{"formula": "decomposition of surface-bound MoOCl2 to surface-bound MoCl2 and oxygen adatom on Mo(321)", "xc": "rev-vdW-DF2", "Mo-O distance in the transition state (breaking bond) [Å]": 3.00, "magnitude of the transition state's imaginary frequency (rigid slab) [cm-1]": 132, "net Bader charge on the adsorbate in the transition state [e]": -1.78, "zero-point correction to the forward barrier [eV]": -0.02}